First-principles data

Crystal & Space group & Functional & Hole effective mass m$_{h}$* harmonically averaged over directions [mₑ] \\
\hline
ordered HfS$_{0.25}$Se$_{1.75}$ & #156 & rev-vdW-DF2 & 0.256 \\